[LAK] monoclinic RuSb4 (space group P21/c): atomic volume = 27.2 Å3/atom